Calculated properties

WC run on monoclinic TlRbK2Cl4 in P2/m, No. 10 finished: electron band mass = 0.66 m_0
DFT (r2SCAN) run on monoclinic TlSbP2S6 in P21, No. 4 finished: electron band mass = 1.06 m_0
DFT-PBEsol run on orthorhombic Ba4AgAuO6 in Cmcm, No. 63, at 20 GPa finished: electron band mass = 0.76 m_0
vdW-DF2 run on monoclinic Mg3Cd2HgTe6 in Cm, No. 8, under uniaxial strain of +1.5% in the [100] direction finished: electron band mass = 0.09 m_0